First-principles data

hydroxylated monoclinic HfO2(-111) slab carrying 2.3 terminal OH groups, 2.3 bridging OH groups and 2.3 H2O molecules per square nanometer of surface, F atom (bonded to Hf of the surface; accepting an H bond from O) of reacted NF3 (split into FNO (with O from the slab, with no bond to the surface) and 2 × F (on Hf)), coverage 0.76 × 10¹⁴ cm⁻² by r²SCAN+rVV10 (remark: other products may be lower) => adsorbate–surface F–Hf bond length 2.03 angstrom, H-bond distance as acceptor, measured to the H on the donor O 1.76 angstrom, z coordinate relative to the highest non-hydrogen atom of the slab without adsorbate -0.4 angstrom